Computed values

formula & system & method & remark & change in transition-state energy from the clean surface, with both energies relative to the gas [eV] \\
\hline
dissociation of adsorbed H2O2 into adsorbed OOH and H on CH2CHCHCH2-precovered Mo(110) (1.8 CH2CHCHCH2 per nm²) & surface cell area 1.12 nm² & optB88-vdW//rev-vdW-DF2 & the same calculation in rev-vdW-DF2 missed its lab check on clean surfaces' barriers; the layer has a lower arrangement that the search missed; only an estimate, as no saddle converged; a reactant or product has no intact minimum; the clean surface's value is doubtful & 0.31 \\
the reaction RuCp2* → Ru(Cp)* + (Cp)* on Ru(0001) precovered with 3.8 CO per nm² & 1.59 nm² cell & optB88-vdW//rev-vdW-DF2 & the same calculation in rev-vdW-DF2 missed its lab check on clean surfaces' barriers; the saddle is mainly another motion than the bond's breaking; the clean surface's value is doubtful & -0.24 \\
the reaction RhH(CO)4* → Rh(CO)4* + H* on Rh(111) precovered with 7.9 O per nm² & 1.01 nm² cell & optB88-vdW//rev-vdW-DF2 & the same calculation in rev-vdW-DF2 missed its lab check on clean surfaces' barriers; the layer rearranges into a higher form than its reference, and a lower one may exist; the search may have missed a lower arrangement of the layer; the saddle is mainly another motion than the bond's breaking; it binds differently on the clean surface; the clean surface's value is doubtful & 2.13 \\
reaction Ir(MeCp)(chd)* → Ir(MeCp)* + chd* on Ir(111) precovered with 5.6 NH per nm² & 1.61 nm² cell, chd: 1,3-cyclohexadiene & r²SCAN+rVV10//rev-vdW-DF2 & the same calculation in rev-vdW-DF2 missed its lab check on clean surfaces' barriers; the layer has a lower arrangement that the search missed; the search may have missed a lower arrangement of the layer; a lower path, on which other bonds change too, may exist; the clean surface's value is doubtful; DFT didn't follow the whole path; it binds differently on the clean surface & 0.79 \\
the reaction Co(CH2CHCH2)(CO)3* → Co(CH2CHCH2)(CO)2* + CO* on Co/Si-terminated CoSi(100) precovered with 2.6 N(CH3)2 per nm² & 1.56 nm² cell & r²SCAN+rVV10//rev-vdW-DF2 & the same calculation in rev-vdW-DF2 missed its lab check on clean surfaces' barriers; the slab's lower magnetic state isn't used; the clean surface's value is doubtful & 0.29 \\